## Ag2CdSiS2Se2 (space group Fmm2)
BEEF-vdW results
harmonic mean of the directional hole effective masses: 0.737 m_e

## K3Rh3TeSe5 (space group Cm)
r²SCAN results
remark: doubtful
harmonic mean of the directional hole effective masses: 1.321 m_e

## SrLaAgSe3 (space group C2/m)
GGA-PBEsol results
harmonic mean of the directional hole effective masses: 0.326 m_e
Hill shear modulus: 23.16 GPa
polycrystalline Young's modulus (Hill): 60.01 GPa
polycrystalline Poisson's ratio ν (Hill average): 0.296
longitudinal sound velocity vl (polycrystalline): 3.688 km/s
aggregate shear-wave velocity VS: 1.986 km/s

## Ba2AgN (space group R3m)
AK13 results
harmonic mean of the directional hole effective masses: 0.717 m_e

## Ba3Sc2Cu2O5Te2 (space group I4/mmm)
DFT-LDA results
harmonic mean of the directional hole effective masses: 0.452 m_e

## YScAu2O6 (space group P2/m)
GGA-PBEsol results
remark: doubtful
harmonic mean of the directional hole effective masses: 0.948 m_e

## SrScS2Cl (space group C2/m)
r²SCAN results
harmonic mean of the directional hole effective masses: 0.791 m_e

## MnScAlS2Se2 (space group P1)
TPSS results
remark: doubtful
harmonic mean of the directional hole effective masses: 1.815 m_e

## BeCdSSe (space group R3m)
r²SCAN results
harmonic mean of the directional hole effective masses: 0.410 m_e

## Mg2SCl2 (space group P-3m1)
vdW-DF3-opt2 results
harmonic mean of the directional hole effective masses: 0.669 m_e

## Ba2Cu3AgO4 (space group C2/m)
GGA-PBEsol results
harmonic mean of the directional hole effective masses: 0.921 m_e
Hill shear modulus: 21.27 GPa
polycrystalline Young's modulus (Hill): 58.15 GPa
maximum zone-centre vibrational frequency of the computational cell: 621.5 cm^-1
alloy formation enthalpy from the I41/amd parent compounds BaCu2O2 and BaAg2O2: -3.235 meV atom⁻¹
polycrystalline Poisson's ratio ν (Hill average): 0.367

## SrCaLi2HfSe5 (space group Cm)
GGA-PBEsol results
harmonic mean of the directional hole effective masses: 0.416 m_e
Hill shear modulus: 24.52 GPa
polycrystalline Young's modulus (Hill): 62.74 GPa
maximum zone-centre vibrational frequency of the computational cell: 422.4 cm^-1
alloy formation enthalpy from the C2/m parent compounds Sr2Li2HfSe5 and Ca2Li2HfSe5: 0.248 meV atom⁻¹
polycrystalline Poisson's ratio ν (Hill average): 0.279

## In2BiSbS2 (space group Cm)
r2SCAN+D3(BJ) results
harmonic mean of the directional hole effective masses: 0.553 m_e

## ordered Cs0.5K0.5NaTe (space group P4mm)
GGA-PBEsol results
harmonic mean of the directional hole effective masses: 0.912 m_e
Hill shear modulus: 7.92 GPa
polycrystalline Young's modulus (Hill): 20.60 GPa
elastic stiffness coefficient c11: 31.27 GPa
elastic stiffness coefficient c12: 6.71 GPa

## MgInAlSe4 (space group I-4)
r²SCAN results
remark: doubtful
harmonic mean of the directional hole effective masses: 1.467 m_e

## KAlS2 (space group I-4m2)
revTPSS results
harmonic mean of the directional hole effective masses: 1.126 m_e

## Sr2CdP2 (space group Cmc21)
GGA-PBEsol results
harmonic mean of the directional hole effective masses: 0.326 m_e
Hill shear modulus: 30.11 GPa
polycrystalline Young's modulus (Hill): 74.91 GPa
polycrystalline Poisson's ratio ν (Hill average): 0.244
longitudinal sound velocity vl (polycrystalline): 4.470 km/s

## Rb4HClBr2 (space group P2/m)
r2SCAN+D4 results
remark: doubtful
harmonic mean of the directional hole effective masses: 4.898 m_e

## BaCd3Se4 (space group P6_3/mmc)
GGA-PBEsol results
remark: doubtful
harmonic mean of the directional hole effective masses: 0.477 m_e

## MgZnGeSe3S (space group P1)
WC results
harmonic mean of the directional hole effective masses: 0.342 m_e
alloy formation enthalpy from the I-4 parent compounds MgZnGeS4 and MgZnGeSe4: 2.965 meV atom⁻¹

## Li2BaTe2 (space group I4/mmm)
rSCAN results
harmonic mean of the directional hole effective masses: 0.531 m_e

## K2AuF (space group R-3m)
r²SCAN results
harmonic mean of the directional hole effective masses: 1.623 m_e

## Lu3O4Br (space group P4/mmm)
r2SCAN+D4 results
harmonic mean of the directional hole effective masses: 1.179 m_e

## KC2N2Br (space group C2/m)
GGA-PBEsol results
harmonic mean of the directional hole effective masses: 2.500 m_e
Hill shear modulus: 2.77 GPa
polycrystalline Young's modulus (Hill): 7.59 GPa
polycrystalline Poisson's ratio ν (Hill average): 0.371
longitudinal sound velocity vl (polycrystalline): 2.634 km/s

## LaPdP (space group F-43m)
SCAN+rVV10 results
harmonic mean of the directional hole effective masses: 0.207 m_e

## ScAuS2 (space group P3m1)
r2SCAN+D3(BJ)-ATM results
harmonic mean of the directional hole effective masses: 0.438 m_e

## ordered Zn0.5Cd0.5At2 (space group P222_1), (2,2) superlattice
mTASK results
harmonic mean of the directional hole effective masses: 0.744 m_e

## Mg2BeHgS4 (space group R3m)
r²SCAN results
harmonic mean of the directional hole effective masses: 0.777 m_e

## Pb5SSe2Te2 (space group R3m)
DFT-LDA results
remark: doubtful: the gap is so narrow that the bands may be inverted
harmonic mean of the directional hole effective masses: 0.090 m_e

## SrAl2Te2Se2 (space group Pnc2)
mTASK results
harmonic mean of the directional hole effective masses: 0.456 m_e

## Ca2MnO3 (space group P-3m1)
HSE results
remark: doubtful
harmonic mean of the directional hole effective masses: 1.234 m_e

## AlB5Sb5As (space group Pm)
r²SCAN results
harmonic mean of the directional hole effective masses: 0.206 m_e